First-principles data

Calculations on Bi2Zn in P6/mmm with DFT-PBEsol yield a volume of 27.5 Å³/atom.
With DFT-PBEsol, we obtain for Be2HgSe3TeZn in Cm (-1.6% equibiaxial strain in (001)) a volume of 22.0 Å³/atom.
Calculations on Cs4SSeTe4Tl4 in P-1 with DFT (r2SCAN) yield a volume of 43.3 Å³/atom.
Calculations on Ag2BaSbZn in Imm2 with r²SCAN+SOC yield a volume of 25.1 Å³/atom.
With MACE-MPA-0 (machine-learned potential), we obtain for PtS4Ta3Te4 in R3m a volume of 24.2 Å³/atom.
With DFT (r2SCAN), we obtain for Cl2HgPb2Se2 in C2/m a volume of 31.9 Å³/atom.
With DFT (r2SCAN), we obtain for CrRu3 in Pm-3m ([001] axis strained uniaxially by +2.4%) a volume of 13.2 Å³/atom.
With PET-OMat-S (machine-learned potential), we obtain for TaWN2 in P-6m2 (-3.6% biaxial strain in the (0001) plane) a volume of 10.3 Å³/atom.
With AM05, we obtain for Pt2Si3 in P6_3/mmc a volume of 15.7 Å³/atom.
Calculations on CdS3SeZn3 in Pmm2 with PET-OMAD-S (machine-learned potential) yield a volume of 21.3 Å³/atom.
With CAM-B3LYP+SOC, we obtain for CdCr2O8Sr in I-4m2 a volume of 14.3 Å³/atom.
Calculations on Ni3Rh4 in Cm (at a pressure of 5 GPa) with DFT (r2SCAN) yield a volume of 12.4 Å³/atom.